Simulation summary

tetragonal Cu$_{2}$Mg$_{2}$Ba [I4/mmm, #139] / LDA (remark: without LO-TO splitting) / highest phonon wavenumber at q = 0 (without LO–TO splitting): 262 cm^-1
rhombohedral Pd$_{5}$Ge [R32, #155] / PET-OMat-S (machine-learned potential) / formation energy per atom: -0.24 eV atom⁻¹